Simulation summary

Within PET-MAD-S 1.6 (machine-learned potential), CdAs (No. 225) is found to have an energy relative to the Pbca structure of 235.7 meV/atom.
Within rigid-ion Morse (force field), SnGeSi₂O₈ (No. 47) (+1.6% uniaxial deformation along [010]) is found to have a volume of 9.6 Å³/atom.
Within SCAN, Rh₃Pb₂S₂ (No. 166) is found to have a density of states within about 0.2 eV of the Fermi level of 0.482 states/eV per atom.
ordered Ge₀.₂₅Si₀.₇₅O₂ (No. 143) (+0.8% uniaxial deformation along [0001]) was studied in GGA-PBEsol, where its lattice constant a equals 5.051 Å, its lattice constant c equals 8.826 Å, its density equals 2.426 g/cm³, its mean distance to the nearest neighbour equals 1.629 Å, its shortest distance from O to its first shell of neighbours equals 1.614 Å and its longest distance from O to its first shell of neighbours equals 1.741 Å.
Nb₂TiVSe₈ (No. 12) (-0.75% equibiaxial strain in (001)) was studied in GGA-PBEsol, where its density of states within about 0.4 eV of the Fermi level equals 0.605 states/eV per atom, its spin polarisation near the Fermi level equals 23.86 %, its largest spin moment on one atom equals 1.306 μB, its energy relative to the unstrained cell equals 1.163 meV/atom and its mean in-plane stress, positive in tension equals -1.049 GPa.
Within GGA-PBE, SnCoO₂ (No. 47) is found to have a largest spin moment on one atom of 2.158 μB.
ordered Sn₀.₁₂₅Ge₀.₁₂₅Si₀.₇₅ (No. 160) (at 2 gigapascals) was studied in HSE, where its calculated smallest direct gap equals 0.799 eV.
MnPt4 (I4/mmm) was studied in GGA-PBE, where its density equals 18.17 g/cm³, its mean distance to the nearest neighbour equals 2.734 Å, its lattice constant a equals 2.797 Å, its lattice constant c equals 19.52 Å and its mean distance from the Pt site to its 12 nearest neighbours equals 2.800 Å.
Co₃NiCu₂ (No. 8) was studied in MACE-MPA-0 (machine-learned potential), where its volume equals 11.3 Å³/atom.
ZrTiN2 (P4/mmm) was studied in optB88-vdW, where its formation energy equals -2.14 eV/atom.
Within optB88-vdW, FeCo₄ (No. 12) is found to have a density of states within about 0.2 eV of the Fermi level of 1.023 states/eV per atom, a spin polarisation near the Fermi level of -61.86 % and a largest spin moment on one atom of 2.534 μB.
Within HSE, ordered Si₀.₂₅Ge₀.₇₅ (No. 156) is found to have a calculated band gap of 0.71 eV.